DFT results

According to r²SCAN+rVV10, tetragonal (P4mm) PbTiO3(001) sandwiched between SrO-terminated SrRuO3(001) electrodes under short-circuit conditions (17 cation planes thick, ending in TiO2, at -2% biaxial strain, cubic perovskite SrRuO3 strained to fit the film, abrupt single-domain model, at the interface that the polarization points away from) (remark: not checked against measurements) has a number of contacts from film Ti to electrode O, normalized by interface area of 6.9 per nm², a minimum distance between Ti in the film and O in the electrode of 2.38 Å, a mean contact distance between the film's titanium and the electrode's oxygen atoms of 2.38 Å, a number of contacts from film O to electrode Sr, normalized by interface area of 27.7 per nm², a minimum distance between O in the film and Sr in the electrode of 2.56 Å and a mean contact distance between the film's oxygen and the electrode's strontium atoms of 2.56 Å.